Calculated properties

* molecular O₂ at an interstitial site in a-InGaZnO₄ with a reduced density of 4.75 g/cm³, charge -1, as a superoxide ion, with O bonded to Zn at 2.10 Å, and O bonded to Zn at 1.96 Å: DFT-r2SCAN (remark: a learned potential made the glass; in a larger cell the conduction band may take its electrons) d_O–O 1.324 Å, highest harmonic frequency from a partial Hessian of the defect atoms only 1192 cm-1, ⟨q_Bader⟩ of those O atoms -0.35 e